Computed values

Formula & Method & Remark & Nearest-neighbor Sn-Sn distance [Å] \\
\hline
(321) twin boundary in β-tin & DFT (r2SCAN) & r2SCAN puts another bulk phase lower; the boundary is a wide layer & 2.96 \\